DFT results

Within rVV10, a F-for-O substitution (F$_{O}$) in α-SnO (1 out of 16) is found to have a DOS within ~0.4 eV of E$_{F}$ of 0.092 states/eV per atom.